When orthorhombic antimony triiodide (space group Pnma) is calculated with r²SCAN+D4, the magnetic moment per atom is 0.00 μ_B/atom.

When PtBe (space group P213) is calculated with r2SCAN meta-GGA, the ΔH_f is -0.65 eV per atom.

When KBrCl2 (space group Pa-3) is calculated with r²SCAN+rVV10, the theoretical bandgap is 2.86 eV.

We ran r2SCAN meta-GGA on cubic CuHf₂S₄ (space group Fd3̄m) and found that its crystal density is 6.63 g/cm3, its decomposition energy (negative if stable) is 34 meV per atom, its cohesive energy is 5.58 eV per atom and its DOS at the Fermi level is 0.35 per eV per atom.

When NaSrHfSbO6 (space group F-43m) is calculated with r²SCAN with independent particles and HSE06's gap, the IPA optical dielectric constant is 3.49, the Abbe's number is 46.6, the polarization anisotropy of the absorption onset is 0.00 eV and the optical absorption coefficient α at 589 nm is 0.00 per μm.

When rhombohedral Ti₃ON (space group R3m) is calculated with anisotropic Eliashberg theory in PBEsol, the superconducting transition temperature from anisotropic Eliashberg theory is 7.7 K.

We ran r²SCAN+D4 on trigonal Cd₃Ti₄S₈Cl₆ (space group P3̄) and found that its crystal density is 3.38 g/cm3 and its decomposition energy (negative if stable) is 17 meV per atom.

We ran r2SCAN meta-GGA on Pt3B2 (space group P63/mmc) (no spin) and found that its volume is 12.3 Å^3/atom.